First-principles data

Q: What does MS1 give for cubic Ag1 Cd1 Zr6 (space group Pm-3)?
A: The volume is 22 Å³/atom.

Q: What does r2SCAN+rVV10 give for MgZn2Se2Te (space group Cm)?
A: The volume is 26 Å³/atom.